Computed values

## oxygen vacancy near the GeO₂/Ge(001) interface, 4.9 Å from interface 2 in a-GeO₂, coordinated by 2 Ge
HSE06 hybrid DFT results
remark: one site in one model; a metastable level; this method missed its lab check
-1/-2 CTL with respect to the VBM of Ge: 0.26 eV
E_c − E(-1/-2), Ge: 0.41 eV
ε(-1/-2) − E_VBM, a-GeO₂: 3.57 eV
depth of the (-1/-2) defect level below the conduction band edge of amorphous GeO₂: 1.62 eV